Simulation summary

C$_{12}$H$_{14}$N$_4$O$_2$ [P2$_1$/c] | HSE06 | computed minimum vertical gap between the valence and conduction bands 4.20 eV | computed E$_g$ (with SOC) 4.13 eV